First-principles data

According to LDA, chalcopyrite CdSnAs2 (I-42d) has a computed band gap of 0.00 eV. Experimentally, CdSnAs2 (I-42d) has a band gap of 0.26 eV (chalcopyrite, 0 K). At the r2SCAN level, Cs1 H4 Pt2 Rb3 (Amm2) shows an energy of formation of -0.37 eV per atom. According to HSE06, VB4 (Immm) has a volume of 7.7 Å³ per atom. According to r2SCAN, Al1 Be1 In1 S4 (I-4) has a mean electron mass of 0.29 electron masses.